{"compound": "Tm", "system": "(001) film, about 8 Å thick, with La for the outermost Tm", "method": "PBEsol+SOC", "largest spin moment on one atom [μB]": 1.172, "largest orbital moment on one atom, in size [μB]": 2.004}
{"compound": "Ba₂PoMnO₆", "space_group": "Fm3̄m", "method": "DFT-PBEsol", "remark": "not the ground state", "largest spin moment on one atom [μB]": 2.564, "Poisson's ratio (Hill average)": 0.271, "longitudinal speed of sound in a polycrystal [km/s]": 5.848, "transverse speed of sound in a polycrystal [km/s]": 3.276, "elastic Debye temperature [K]": 451.6}
{"compound": "CoSb₂O₆", "space_group": "P3̄1m", "system": "(112̄0) surface plane, 10.4 Å thick layer", "method": "DFT-PBEsol", "remark": "not the ground state", "largest spin moment on one atom [μB]": 2.613}
{"compound": "GaCrSe₃", "space_group": "P2₁/m", "system": "isolated sheet, 2 ML", "method": "BEEF-vdW", "largest spin moment on one atom [μB]": 3.008}
{"compound": "RuY₃O₇", "space_group": "C222₁", "system": "Ir dopant on a Ru site (IrRu), site fraction 1/4", "method": "DFT-PBEsol", "remark": "not the ground state; doubtful", "largest spin moment on one atom [μB]": 1.624}
{"compound": "CoMgO₃", "space_group": "R3̄", "system": "(0001) surface plane, 9.0 Å thick layer", "method": "PBEsol+SOC", "largest spin moment on one atom [μB]": 0.681, "largest orbital moment on one atom, in size [μB]": 0.054}
{"compound": "VAgBaTe₃", "space_group": "P2₁/m", "system": "(010) surface plane, 8.5 Å thick layer", "method": "DFT-PBEsol", "largest spin moment on one atom [μB]": 2.250}
{"compound": "MnCa₂SbO₆", "space_group": "P2₁/m", "method": "DFT-PBEsol", "remark": "not the ground state", "largest spin moment on one atom [μB]": 3.310}
{"compound": "MnKRb₂F₆", "space_group": "I4/m", "method": "DFT-r2SCAN", "largest spin moment on one atom [μB]": 3.433}
{"compound": "UPO₄Cl", "space_group": "Cmcm", "method": "DFT-r2SCAN", "largest spin moment on one atom [μB]": 1.664}
{"compound": "OsHCl₆", "space_group": "C2/m", "method": "r²SCAN+D3(BJ)", "largest spin moment on one atom [μB]": 1.966}
{"compound": "CuGeO3", "space_group": "P21/c", "system": "(010) surface, 13.5 Å film", "method": "HISS", "largest spin moment on one atom [μB]": 0.791}